Calculated properties

We ran r²SCAN on an O atom (bonded to 2 In and 2 Zn; 3.06 Å from the defect) at an O vacancy holding one H (charge -1; as H on metal; the missing O was bonded to 3 In; nearest metals In at 2.1 Å, In at 2.1 Å, In at 2.2 Å, Ga at 3.3 Å and In at 3.3 Å) in a-In–Ga–Zn–O with cation ratio In:Ga:Zn = 2:1:2 (remark: such values missed their lab check; a learned potential made the glass; metals trap two of the electrons, and in HSE06 such forms are almost never as stable as charge +1) and found that its ¹⁷O NMR quadrupolar coupling parameter C_Q is -1.75 MHz and its electric field gradient asymmetry parameter is 0.49.
We ran PBEsol ΔSCF on r2SCAN+rVV10 geometries on a Zn atom (in C2H5Zn; bonded to C, and to 3 Mo of the surface) of the adsorbed product of the step ZnEt2 → ZnEt* + Et* on bare (110)-oriented molybdenum surface (surface concentration Γ = 0.89 nm⁻²) (remark: not checked against measurements; the product may have lower forms) and found that its core-level Zn 2p3/2 binding-energy shift (relative to Zn bonded to 2 C in gaseous ZnEt2, after adding the adsorbate-free surface's work function) is -2.64 eV.
We ran ωB97X-D3(BJ) on gaseous YMe2⁺ (singlet, cation of: dimethylyttrium) and found that its zero-point energy correction is 1.840 eV.
We ran rev-vdW-DF2 on F adatoms on the Al-terminated (110) surface of γ-TiAl (1.37 nm² surface supercell) (remark: lies above a mixture of thinner and denser layers in rev-vdW-DF2) and found that its eΦ at an adsorbate coverage of 4.4 per nm² is 4.32 eV and its average Bader charge per adsorbate at a coverage of 4.4 nm⁻² is -0.94 e.
When the reaction [C4H10N]* + HfCp(NMe2)3 → NMe2* + [C4H10N]Hf(C5H5)(NMe2)2 (HfCp(NMe2)3 = (cyclopentadienyl)tris(dimethylamido)hafnium) at a full inhibitor layer of butylamine (bound by BuNH2 → C4H10N* + ½ H2; 6.1 per nm²), less one molecule per cell, on W (110), bare (1.48 nm² slab cell, gas phase at 10 Pa) is calculated with transition-state theory on optB88-vdW//r2SCAN+rVV10 (remark: not checked against measurements; from a constrained structure, not a true saddle; with estimated vibrations), the decadic logarithm of the rate coefficient in s⁻¹ for reaction out of the adsorbed state at 250 °C is -70.9.
We ran r2SCAN+rVV10//rev-vdW-DF2 on TiF3 in Pm-3m (remark: not checked against measurements; open d shells are described poorly without a U) and found that its Gibbs formation energy at 200 °C under 1 bar F2, from solid Ti, harmonic phonons is -3.364 eV atom⁻¹, its Gibbs formation energy at 300 °C under 1 bar F2, from solid Ti, harmonic phonons is -3.304 eV atom⁻¹ and its Gibbs formation energy at 400 °C under 1 bar F2, from solid Ti, harmonic phonons is -3.245 eV atom⁻¹.
We ran CCSD(T)//ωB97X-D3(BJ) on the gas-phase formation of Al(CH3)2(OOH) and H2 from AlH(CH3)2 and H2O2 by protonolysis and found that its enthalpy of reaction at 298 K is -149.0 kJ mol⁻¹.
When an O atom (bonded to 1 In, 1 Ga and 1 Zn; to 1 In, 1 Ga and 2 Zn without the defect; 2.65 Å from the defect) at interstitial H (charge -1; as H on metal; nearest metals Zn at 1.6 Å, Ga at 2.4 Å, Ga at 2.6 Å, Zn at 3.3 Å and Zn at 3.4 Å) in a-InGaZnO4 obtained at a quenching rate of 270 K ps⁻¹ is calculated with r²SCAN (remark: not checked against measurements; a learned potential made the glass; usually not the lowest form at this charge; includes a lasting rearrangement of the glass; without the cell's charged background, about 0.2 eV higher per unit of positive charge; with the core hole its sign may differ), the initial-state O 1s core-level shift (CLS) from the mean O binding energy in the defect-free film is -0.32 eV and the initial-state oxygen 1s core-electron binding energy minus that of the same atom without the defect is -0.31 eV.
We ran RPBE//rev-vdW-DF2 on the reaction Ni(acac)* + H* → Ni* + Hacac* on Al/Ni-terminated NiAl(110) (Hacac: acetylacetone (enol), acac: acetylacetonate) (remark: this method puts whole depositions too far uphill) and found that its ΔE_r (each adsorbed species calculated separately) is 1.87 eV.
We ran r2SCAN ΔSCF on r2SCAN+rVV10 geometries on a Cl atom (bonded to 3 Ir of the surface) of reacted BCl3 (split into BCl2 (on Ir) and Cl (on Ir)) on bare (111)-oriented iridium surface (surface concentration Γ = 0.98 nm⁻²) (remark: its lab check passed, but had no case like this; other products may be lower) and found that its E_B(Cl 2p3/2) (E_F = 0, calibrated to one experimental line) is 198.74 eV.
When a nearest-neighbor C_O–Ge_Si pair in α-quartz SiO2 (charge 0, spin 1, about C1 symmetry, nucleus: O with 2 Si at 1.61 to 1.62 Å, 2.78 Å from the atom with the most spin) is calculated with DD-PBE0 on HSE06 geometries, the isotropic ¹⁷O hyperfine constant A_iso is -2.49 MHz, the anisotropic part b of the ¹⁷O hyperfine interaction (A∥ = a_iso + 2b) is -2.17 MHz, the ¹⁷O NQCC is -5.29 MHz and the net spin within the atom's Voronoi cell is 0.027 electrons.
When Al_Si in sinoite (Si2N2O) (spin magnetic moments of 2 and 1 μB in charge states +1 and 0, respectively) is calculated with HISS, the mass-weighted atomic displacement between the relaxed +1 and 0 charge states is 1.27 amu^½ Å and the largest atomic displacement between the +1 and 0 charge states is 0.11 Å.
We ran r2SCAN + Landauer transport on the Si-terminated fluorite CoSi2(111) / 11.4 F atoms per nm² / Si-terminated fluorite CoSi2(111) junction (listed from the bottom up, close-packed rows parallel, the two leads aligned) (remark: this method missed its lab check on sharp joins of pure metals; an idealized interface; tunneling, so only an order of magnitude; a lower structure may exist) and found that its specific resistance (resistance × area) is 227 fΩ m², its mean reflection coefficient for electrons is 99.5 % and its Landauer conductance per unit cross-sectional area is 0.004387 ×10¹⁵ S/m².
We ran rev-vdW-DF2 on SiClI2 adsorbed on Ni/Si-terminated NiSi(111) (remark: this method missed its lab check) and found that its formation energy ΔE_f with respect to gaseous HCl, SiH4, HI and H2 is -3.70 eV.
When Pt/W2N(001) (single adatom, clean surface, tetragonal β-Mo2N structure type) (before reaction with the surface) is calculated with PBEsol (remark: the same calculation in r2SCAN+rVV10 missed its lab check; the program warned about an electronic state; the surface is metastable, as it has a lower form), the energy gain on adsorption of an isolated atom, E(slab) + E(free atom) − E(adatom/slab) is 6.84 eV.
When the reaction GeH4(g) → GeH3* + H* (dissociative adsorption) at the two atoms of one dimer (bare Ge and bare Ge) on clean Si0.75Ge0.25(001)-(2×1) strained to Si (−1.0%) (surface cell area 2.36 nm²) is calculated with RPBE//r2SCAN+rVV10 (remark: r2SCAN+rVV10 missed its lab check on barriers; one random arrangement of the alloy), the transition-state energy relative to the adsorbed state is 0.62 eV, the relative energy of the transition state (zero = separated reactants) is 0.75 eV, the reverse activation energy is 1.76 eV and the overall reaction barrier, maximum energy rise from any state to a subsequent state is 0.75 eV.
When an In atom (bonded to 6 O; 2.70 Å from the defect) at interstitial H (charge +1; as a hydroxyl; nearest metals Ga at 2.4 Å, In at 2.7 Å, Ga at 3.0 Å, Ga at 3.0 Å and In at 3.1 Å) in a-InGaO (In:Ga = 1:1) is calculated with LAK on r2SCAN geometries (remark: such values missed their lab check, which had only other elements; a learned potential made the glass), the C_Q (e²qQ/h) of ¹¹⁵In is -207 MHz.
When F on N's site next to P on N's site in wurtzite GaN in P63mc (charge 0, atom: Ga with 2 N at 1.98 to 1.99 Å, 1 P at 2.28 Å, 1 Ga at 2.51 Å and 1 F at 2.56 Å, 2.3 Å from the defect) is calculated with r²SCAN, the ground-state partial charge on gallium from Bader analysis is 0.91 e and the Bader charge difference Δq of Ga (defective minus pristine crystal) is -0.70 e.
When the decomposition of adsorbed SiH2OCH(CH2N(CH3)2)(CH3) to adsorbed dmap and SiH2 on Ni-terminated δ-phase Ni2Si(100) (lattice parameters b < a < c) (dmap: 1-dimethylamino-2-propoxide) is calculated with optB88-vdW//rev-vdW-DF2 (remark: the same calculation in rev-vdW-DF2 missed its lab check; a much lower path may exist), the forward activation barrier from the adsorbed reactant is 1.20 eV.
We ran transition-state theory on optB88-vdW//r2SCAN+rVV10 on the reaction [C6H5O]* + MoCl5 → Cl* + [C6H5O]MoCl4 at a full inhibitor layer of phenol (bound by phenol + OH* → C6H5O* + H2O; 3.6 per nm²) on a-Al2O3 slab with 7.2 surface OH per nm² (1.11 nm² slab cell, gas phase at 10 Pa) (remark: not checked against measurements; from a constrained structure, not a true saddle; one patch of a glass that a learned potential made; the constraint may raise the top; the products lie above the transition state; the slab has a lower form; with estimated vibrations) and found that its E_a(from adsorbed state, 400 °C) in the Arrhenius rate law is 0.89 eV, its decadic logarithm of the rate coefficient in s⁻¹ for reaction out of the adsorbed state at 400 °C is 3.6 and its log10 of the reactive uptake coefficient at 400 °C is -7.6.
When P_i in alpha-Ge is calculated with HSE06 (remark: an unsure finite-size correction; a lower state may be missing; spin-orbit coupling matters here, and is left out; a charge may not be stable; this method missed its lab check), the donor level (+/0) above E_v is 0.43 eV, the donor ionization energy (+/0) is 0.33 eV, the acceptor ionization energy (0/−) is 0.58 eV and the acceptor level (0/−) below E_c is 0.17 eV.
We ran LDA on anatase TiO2 with 1 Sc for Ti and 1 interstitial H in 16 formula units (lowest arrangement found, stress-free, space group Pm, the ideal anatase cell's axes a ≤ b) (remark: the same calculation in PBEsol on the r2SCAN+rVV10 structure missed its lab check) and found that its aa component of the electronic dielectric tensor is 6.71, its clamped-ion permittivity along the b axis is 6.50 and its high-frequency dielectric constant along c is 6.04.
We ran HSE06 on a Si-centred dangling bond with mixed Si₂O back-bonding near SiO2 on Si-strained Si0.75Ge0.25(001) (0.7 Å into the Si0.75Ge0.25 from interface 2, total charge 0, reaction: Si-H → H in one of that atom's back bonds) (remark: one path at one site in one model; this method missed its lab check) and found that its forward activation energy is 1.94 eV, its reverse activation energy is 0.03 eV and its total-energy change from initial to final state is 1.91 eV.
We ran optB88-vdW//rev-vdW-DF2 on the surface reaction RuCl2(CO)3(ads) + Si(ads) → RuCl(CO)3(ads) + SiCl(ads) on Ru(0001) (remark: the same calculation in rev-vdW-DF2 missed its lab check; only an estimate, as no saddle converged; further bonds break past the saddle) and found that its reaction barrier referenced to the separately adsorbed reactants is 0.61 eV.
We ran HSE06 on r2SCAN geometries on an O atom (bonded to 1 In and 2 Ga; 2.84 Å from the defect) at an O vacancy holding one H (charge +1; as H on metal; the missing O was bonded to 1 Ga and 2 Zn; nearest metals Ga at 1.8 Å, Zn at 1.9 Å, Zn at 2.3 Å, Zn at 2.6 Å and Ga at 3.3 Å) in amorphous In-Ga-Zn oxide (In:Ga:Zn = 1:3:6) (remark: such values missed their lab check; a learned potential made the glass) and found that its ¹⁷O NMR quadrupolar coupling parameter C_Q is 5.40 MHz.
When gaseous AlPhCl2 (name: dichloro(phenyl)aluminium) is calculated with binary-encounter-Bethe (BEB) theory on Hartree-Fock orbitals with an ωB97M-V threshold (remark: not checked against measurements), the electron collisional ionisation rate coefficient in a Maxwellian plasma with kT_e = 2 eV is 5e-16 m³/s, the electron collisional ionisation rate coefficient in a Maxwellian plasma with kT_e = 3 eV is 4.1e-15 m³/s, the electron collisional ionisation rate coefficient in a Maxwellian plasma with kT_e = 5 eV is 2.7e-14 m³/s and the electron collisional ionisation rate coefficient in a Maxwellian plasma with kT_e = 10 eV is 1.4e-13 m³/s.
When the gas-phase reaction Si(OH)(OtBu)3 → Si(OtBu)3 + OH is calculated with a collision-limit estimate on ωB97M-V//PBE0-D3(BJ) (remark: not checked against measurements), the log10 of an upper bound on the high-pressure rate constant in s⁻¹ at 200 °C is -45.8, the log10 of an upper bound on the high-pressure rate constant in s⁻¹ at 300 °C is -34.6 and the log10 of an upper bound on the high-pressure rate constant in s⁻¹ at 400 °C is -26.8.
We ran PBEsol on r2SCAN geometries on an O vacancy (3.8 Å into the orthorhombic Hf0.5Zr0.5O2 from the electrode's outer plane that the polarization points away from; nearest its centre are Zr at 1.9 Å, Hf at 2.0 Å and Zr at 2.1 Å) in a stack of orthorhombic Hf0.5Zr0.5O2 between TiN(111) electrodes with 5.6 more O per nm² (remark: atoms' shifts narrowly missed their lab check; one small model of the interface; the oxide has a head-to-head domain wall) and found that its defect-induced O 1s core-level binding energy shift (initial-state approximation, mean of 2 atoms at 2.7 Å from the defect centre) is 0.08 eV, its defect-induced O 1s core-level binding energy shift (initial-state approximation, mean of 2 atoms at 2.9 Å from the defect centre) is 0.03 eV, its defect-induced initial-state Hf 4f CLS of a single atom at 3.0 Å from the centre of the defect is -0.12 eV, its defect-induced initial-state O 1s CLS of a single atom at 3.3 Å from the centre of the defect is 0.03 eV, its defect-induced initial-state O 1s CLS of a single atom at 3.5 Å from the centre of the defect is 0.01 eV and its defect-induced initial-state O 1s CLS of a single atom at 3.6 Å from the centre of the defect is -0.09 eV.
We ran ωB97M-V/SMD//B3LYP-D4 on the aqueous cleavage of the Ge-O bond of GeH2(GeH3)-OH (a cluster model of germanium) by F⁻ (3 extra explicit H2O, [etchant] = 1 M, associative pathway) (remark: this method missed its lab check; rough, as its top isn't a saddle) and found that its Gibbs free energy of activation ΔG‡ at 25 °C for the greatest climb from the reactants or any previously reached minimum is 79.5 kJ mol⁻¹, its base-10 logarithm of the per-bond Eyring rate in s⁻¹ at 25 °C and an etchant concentration of 1 mol L⁻¹ is -1.1 and its log k_2 (Eyring, per bond, k_2 in M⁻¹ s⁻¹, 25 °C, infinite dilution) is -1.1.
When CdMo6S8 in R-3 (r2SCAN structure) is calculated with PBEsol, the v_F (Fermi-surface average) is 1.87 ×10⁵ m/s.
When Pd_5 adsorbed on NH-for-N substituted TiN(111) (the next N layer fully replaced by NH) (best structure from the search, no reaction with the substrate) is calculated with RPBE (remark: the same calculation in r2SCAN+rVV10 missed its lab check; a lower flat form between the capping groups may have been missed; this method wrongly makes the bulk metal magnetic; a cluster changed between flat and heaped in this method; an idealized termination), the formation energy per atom relative to the bulk metal is 1.49 eV.
We ran TASK on r2SCAN geometries on GaAs (F-43m) with 6.25% of the Ga atoms replaced by Be (1.4×10²¹ cm⁻³) (neutral dopants arranged periodically, fixed undoped r2SCAN cell, without spin-orbit interaction) (remark: not checked against measurements) and found that its band velocity at E_F normalised to the undoped value after correction for band folding by the dopant array is 0.98, its spectral weight retained by the unfolded band at E_F is 98 %, its contribution of beryllium orbitals to the band on the Fermi surface (FS) is 1.3 % and its replaced-atom character of the undoped band at the Fermi surface is 1.7 %.